Computed values

10-cation-layer free-standing slab of F-43m zinc blende GaN bounded by (110) faces, Miller indices referred to a 4.5 × 4.5 × 4.5 Å cell, 2×2 surface cell, 3 H2O adsorbed per 57 Å² cell on each surface / one-shot HSE06 on r2SCAN+rVV10 orbitals and geometries (remark: not checked against measurements; sensitive to the arrangement of H; the k-mesh can miss a band edge) / two-surface average ionization energy (IE): 6.44 eV / E_ea averaged over the two sides: 3.35 eV / calculated energy band gap (counting any surface states): 3.09 eV